DFT results

Q: What does r²SCAN-D4//ωB97X-D3(BJ) give for the gas-phase dissociation SnMe2(NMe2) → SnMe2 + NMe2 (remark: not checked against measurements)?
A: The bond dissociation energy (BDE) at 0 K is 1.58 eV.

Q: What does PBE0-D3(BJ)//ωB97X-D3(BJ) give for the gas-phase dissociation Ni(MeCp)(allyl) → Ni(MeCp) + allyl (remark: not checked against measurements)?
A: The bond dissociation energy (BDE) at 0 K is 2.97 eV.

Q: What does ωB97M-V//ωB97X-D3(BJ) give for the gas-phase dissociation BHEt2 → BHEt + C2H5 (remark: not checked against measurements)?
A: The bond dissociation energy (BDE) at 0 K is 4.34 eV.

Task: estimate the PBE0-D3(BJ)//ωB97X-D3(BJ) result for the gas-phase dissociation InMe(NMe2)2 → In(NMe2)2 + CH3 (remark: not checked against measurements).
Answer: bond dissociation energy (BDE) at 0 K 2.53 eV

Task: estimate the ωB97M-V//ωB97X-D3(BJ) result for the gas-phase dissociation Ta(NtBu)Br3 → Ta(NtBu)Br2 + Br (remark: not checked against measurements).
Answer: bond dissociation energy (BDE) at 0 K 4.13 eV

Q: What does ωB97M-V//ωB97X-D3(BJ) give for the gas-phase dissociation AlO(OH) → AlO + OH (remark: not checked against measurements)?
A: The bond dissociation energy (BDE) at 0 K is 4.77 eV.

Task: estimate the ωB97M-V//ωB97X-D3(BJ) result for gas-phase AlH homolysis to Al and H (remark: not checked against measurements).
Answer: bond dissociation energy (BDE) at 0 K 3.12 eV

Q: What does CCSD(T)//ωB97X-D3(BJ) give for the gas-phase dissociation MoMeCl3 → MoMeCl2 + Cl (remark: not checked against measurements)?
A: The bond dissociation energy (BDE) at 0 K is 3.72 eV.

Task: estimate the ωB97M-V//ωB97X-D3(BJ) result for Rh(OH) → Rh + OH (gas phase) (remark: not checked against measurements; a ground state's spin is unsure; an atom's spin-orbit lowering may be too small).
Answer: bond dissociation energy (BDE) at 0 K 3.22 eV

Q: What does B2GP-PLYP-D3(BJ)//ωB97X-D3(BJ) give for the gas-phase dissociation Ir(hfac)(cod) → Ir(cod) + hfac (cod: 1,5-cyclooctadiene, hfac: hexafluoroacetylacetonato) (remark: not checked against measurements)?
A: The bond dissociation energy (BDE) at 0 K is 5.72 eV.

Q: What does B2GP-PLYP-D3(BJ)//ωB97X-D3(BJ) give for the gas-phase dissociation MoO2Cl(OEt) → MoO2(OEt) + Cl (remark: not checked against measurements)?
A: The bond dissociation energy (BDE) at 0 K is 4.44 eV.

Task: estimate the PBE0-D3(BJ)//ωB97X-D3(BJ) result for the gas-phase dissociation Ni(dmamp)2 → Ni(dmamp) + dmamp (dmamp: 1-dimethylamino-2-methyl-2-propoxo) (remark: not checked against measurements; the double hybrid and the other functionals disagree).
Answer: bond dissociation energy (BDE) at 0 K 4.26 eV

Q: What does ωB97M-V//ωB97X-D3(BJ) give for the gas-phase dissociation BCl3(OMe2) → BCl3 + Me2O (remark: not checked against measurements)?
A: The bond dissociation energy (BDE) at 0 K is 0.54 eV.

Task: estimate the r²SCAN-D4//ωB97X-D3(BJ) result for the gas-phase dissociation HfCl(OH)2 → HfCl(OH) + OH (remark: not checked against measurements; the spin-orbit correction may lower a closed shell slightly too much).
Answer: bond dissociation energy (BDE) at 0 K 5.74 eV

Q: What does B2GP-PLYP-D3(BJ)//ωB97X-D3(BJ) give for the gas-phase dissociation AlEtCl2 → AlEtCl + Cl (remark: not checked against measurements)?
A: The bond dissociation energy (BDE) at 0 K is 5.04 eV.

Task: estimate the r²SCAN-D4//ωB97X-D3(BJ) result for the unimolecular decomposition of VOF(g) to VO(g) and F(g) (remark: not checked against measurements).
Answer: bond dissociation energy (BDE) at 0 K 5.55 eV